Calculated properties

formula, symmetry, functional, remark, result
Cs2InAlBrCl5, I4mm, GGA-PBEsol, doubtful, hole mass (harmonic mean over directions) 0.931 m_e
Mg3AlBS6, "Pmn2_1, no. 31", GGA-PBE, doubtful, hole mass (harmonic mean over directions) 0.826 m_e
MgZn3S3Te, "Amm2, no. 38", LDA, -, hole mass (harmonic mean over directions) 0.269 m_e; energy of mixing from Zn4S3Te and Mg4S3Te in the Amm2 structure -26.45 meV/atom
Al3Ga3As2Sb4, "C222, no. 21", RPBE, -, hole mass (harmonic mean over directions) 0.140 m_e